Computed values

the gas-phase protolysis Ta(CH3O)I4 + CH3OH → Ta(CH3O)2I3 + HI
functional: r2SCAN-D4//ωB97X-D3(BJ)
remark: the same calculation in ωB97M-V missed its lab check on activation energies
activation enthalpy at 298 K (from separated reactants, singlet path): -18.9 kJ/mol

homogeneous gas reaction SiHCl<sub>3</sub> + GeH<sub>2</sub> → GeH<sub>2</sub>ClSiHCl<sub>2</sub> (bond insertion)
functional: PW6B95-D3(BJ)//ωB97X-D3(BJ)
remark: the same calculation in ωB97M-V missed its lab check on activation energies
activation enthalpy at 298 K (from separated reactants, singlet path): -1.8 kJ/mol

gas-phase protolysis Mo((CH3)3CN)2Cl2 + HI → Mo((CH3)3CN)2ClI + HCl
functional: r2SCAN-D4//ωB97X-D3(BJ)
remark: the same calculation in ωB97M-V missed its lab check on activation energies
activation enthalpy at 298 K (from separated reactants, singlet path): 20.7 kJ/mol

gas-phase reaction Ga(CH<sub>3</sub>)<sub>2</sub>I + HI → Ga(CH<sub>3</sub>)I<sub>2</sub> + CH<sub>4</sub>
functional: r2SCAN-D4//ωB97X-D3(BJ)
remark: the same calculation in ωB97M-V missed its lab check on activation energies
activation enthalpy at 298 K (from separated reactants, singlet path): 17.0 kJ/mol